| Compound | Space group | Case | Theory | Remark | Result |
|---|---|---|---|---|---|
| Zr$_2$TiSn | P4/mmm, No. 123 | - | r²SCAN | - | lattice constant a 4.331 angstrom; c-axis lattice parameter 4.446 angstrom |
| Hf$_3$Zr$_3$AuSb$_2$(10-10) surface | P-62m, No. 189 | slab thickness = 20.0 Å | GGA-PBEsol | - | electron work function 4.01 eV |
| PtAg3 | C2/m | (010) surface, 5.7 Å film | GGA-PBEsol | - | near-Fermi-level density of states (DOS, window half-width ≈ 0.2 eV) 0.269 states/eV per atom |
| Li2NiO2 | - | (0001) film, about 10 Å thick, with Ag for the outermost Li | LDA+U | - | magnetic moment 0.37 μB/atom |
| chromium monosilicide (CrSi) | P4/nmm, No. 129 | (101) surface plane, slab thickness = 10.3 Å | r²SCAN | - | near-Fermi-level density of states (DOS, window half-width ≈ 0.2 eV) 0.386 states/eV per atom |
| HfZr$_2$S$_3$Se$_3$ | R3, No. 146 | 2D sheet, 2 ML | r2SCAN+D3(BJ) | doubtful | ionization potential (IP) 6.21 eV |
| ordered Mg$_{0.75}$Zn$_{0.25}$Pt | C2/m, No. 12 | lead-on-magnesium substitution (Pb$_{\mathrm{Mg}}$) (next to 8 Pt and 4 Zn), substitution level 1/12 | r²SCAN | - | lattice constant a 5.846 angstrom; unit cell dimension b 5.844 angstrom; c-axis lattice parameter 7.783 angstrom; mean dopant–neighbour distance over the 12 closest atoms 2.852 angstrom; atomic volume change ΔΩ/Ω$_0$ 2.054 % |
| ordered Hg$_{0.5}$Zn$_{0.5}$S(010) surface | Pmn2$_1$, No. 31 | slab thickness = 8.0 Å | HSE | - | ionization potential (IP) 6.32 eV |
| YPt$_3$P | Pm, No. 6 | sulfur-on-phosphorus substitution (S$_{\mathrm{P}}$), substitution level 1/6 | HSE | - | near-Fermi-level density of states (DOS, window half-width ≈ 0.4 eV) 0.376 states/eV per atom |
| YRh$_2$PdGa$_4$ | R-3m, No. 166 | - | GGA-PBEsol | - | near-Fermi-level density of states (DOS, window half-width ≈ 0.4 eV) 0.429 states/eV per atom |
| WSnS$_4$ | P-3m1, No. 164 | - | r2SCAN0 | - | computed largest spacing between adjacent energy levels near the Fermi level 0.946 eV; computed occupied-unoccupied gap 0.946 eV |
| GdMnSb$_2$O$_8$ | P2, No. 3 | - | HLE17 | - | magnetic moment 0.92 μB/atom |
| LaAuSi | P6$_3$/mmc, No. 194 | - | r2SCAN+SOC | - | near-Fermi-level density of states (DOS, window half-width ≈ 0.4 eV) 0.494 states/eV per atom |
| MgPtO$_3$ | R3c, No. 161 | - | MN15-L | - | threshold energy for strong absorption (10 per micrometer) 2.376 eV; power reflection coefficient at 589 nm 29.91 %; RI at 589 nm 3.411; optical constant k at λ = 589 nm 0.096; RI at 193 nm 1.207; optical constant k at λ = 193 nm 1.444 |
| In2Si2O7 | C2/m | - | AM05 | - | computed largest spacing between adjacent energy levels near the Fermi level 2.889 eV; computed occupied-unoccupied gap 2.889 eV |
| Ruddlesden–Popper Sr$_3$V$_2$O$_7$ | I4/mmm, No. 139 | arsenic-on-oxygen substitution (As$_{\mathrm{O}}$) (site 2 of 3), substitution level 1/28 | r²SCAN | - | ⟨d$_{NN}$⟩ at the dopant site 2.295 angstrom |